* Mg2YAu [Cmcm], (010) surface, 15.2 Å film: DFT (LDA) density of states within about 0.2 eV of the Fermi level 0.631 states/eV per atom